First-principles data

As4Se5 in P21/m
functional: rev-vdW-DF2
volume: 27.1 Å3/atom

TaCu5 in P-62m, +1% [0001] uniaxial strain
functional: PET-MAD-S 1.6 (machine-learned potential)
volume: 12.7 Å3/atom